Simulation summary

InGaZnO4 (amorphous, quench rate = 3 K/ps), In atom (bonded to 6 O at 2.10 to 2.31 Å), quenched structure 8, no defects by LAK on r2SCAN geometries (remark: such values missed their lab check, which had only other elements; a learned potential made the glass) => QCC C_Q for In-115 -266 MHz